Compound & Space group & Method & Calculated band gap [eV] \\
\hline
Rb2AsH & Cmcm & HSE & 1.64 \\
Rb4P2Se6·4H2O & Pnnm, no. 58 & HSE & 2.47 \\
Ag2HgSnTeS3 & Cm & GW (G0W0@HSE06) & 0.92 \\
Pd2InAl & P4/mmm & r²SCAN & 0.00 \\
Ba2VF8 & C2/m, no. 12 & HSE & 3.27 \\
Ni5Pt6 & P2/m & HSE & 0.00 \\
RbSb2Br7 & P-1 & r2SCAN+rVV10 & 3.01 \\
ordered BI2Br & Pm, no. 6 & HSE & 3.52 \\
TlCr(SO4)2 & C2/m, no. 12 & HSE & 4.89 \\
Sr2AuTe & Cmcm, no. 63 & HSE & 0.00 \\
Na4CeAc3S8 & R-3m, no. 166 & HSE & 3.20 \\
K2BaPuF8 & I-4m2 & HSE & 3.92 \\
YSe2 & P4/nmm & HSE & 0.00 \\
C15H14N2OSe & P-1 & r2SCAN+rVV10 & 1.96 \\
Cs2CoVSe4 & Fddd, no. 70 & HSE & 1.05 \\
Ba3(PSe4)(PO4) & P-1, no. 2 & HSE & 2.34 \\